C15 TaV2 (Fd-3m) | HSE06+D3 | spin moment per Ta atom: 0.03 μ_B | spin moment per V atom: 0.13 μ_B
TaFe2 (P63/mmc) | HSE | spin moment per Ta atom: 0.54 μ_B | spin moment per Fe atom: 3.04 μ_B
TaCl3 (C2/m, #12) | LDA | spin moment per Ta atom: 0.00 μ_B